| compound | space group | system | method | result |
|---|---|---|---|---|
| VMn2 | I4/mmm | - | HISS | frequency of the lowest Γ-point optical mode (negative values denote imaginary frequencies) 229.3 1/cm |
| trigonal CsZnBiBr6 | P312, trigonal | - | SOGGA | frequency of the lowest Γ-point optical mode (negative values denote imaginary frequencies) 23.11 1/cm; average ε_∞ 3.630; directionally averaged long-wavelength refractive index 1.905; signed birefringence (n_ε − n_ω) -0.271 |
| NbAsS | Immm | -1.5% uniaxial strain along [001] | SevenNet-0 (machine-learned potential) | frequency of the lowest Γ-point optical mode (negative values denote imaginary frequencies) 69.29 1/cm |
| monoclinic ZrVSe2Te2 | P2/m, monoclinic | same cell size and shape as ZrHfSe2Te2 | r2SCAN+rVV10 | frequency of the lowest Γ-point optical mode (negative values denote imaginary frequencies) 73.91 1/cm |
| cubic KPN2 | Fd-3m, cubic | - | GAM | frequency of the lowest Γ-point optical mode (negative values denote imaginary frequencies) -216.7 1/cm; average ε_∞ 4.111; directionally averaged long-wavelength refractive index 2.027; signed birefringence (n_ε − n_ω) 0.000 |
| Ca2Pd3 | Immm | - | PBEsol | frequency of the lowest Γ-point optical mode (negative values denote imaginary frequencies) 73.19 1/cm; electron-phonon coupling strength λ 0.121; conduction-electron mean free path at room temperature 24.43 nm |
| tetragonal CdGa2Se4 | P-42m, tetragonal | - | LDA | frequency of the lowest Γ-point optical mode (negative values denote imaginary frequencies) 59.82 1/cm |
| Mg3Zn4O7 | R3m | +1% biaxial strain in the (0001) plane | r2SCAN | frequency of the lowest Γ-point optical mode (negative values denote imaginary frequencies) 49.03 1/cm; average ε_∞ 3.634; directionally averaged long-wavelength refractive index 1.906 |
| triclinic Ca2TlInBr5Cl | P1, triclinic | - | r2SCAN | frequency of the lowest Γ-point optical mode (negative values denote imaginary frequencies) 29.88 1/cm; average ε_∞ 3.484; directionally averaged long-wavelength refractive index 1.867 |
| tetragonal TiRuAuSn | I-4m2, tetragonal | - | PBEsol | frequency of the lowest Γ-point optical mode (negative values denote imaginary frequencies) 104.4 1/cm |
| orthorhombic PbSi3CGe3 | Amm2, orthorhombic | - | PBEsol | frequency of the lowest Γ-point optical mode (negative values denote imaginary frequencies) 34.27 1/cm |
| trigonal BaSr2CoSi2O8 | P-3m1, trigonal | - | MACE-MPA-0 (machine-learned potential) | frequency of the lowest Γ-point optical mode (negative values denote imaginary frequencies) -60.74 1/cm |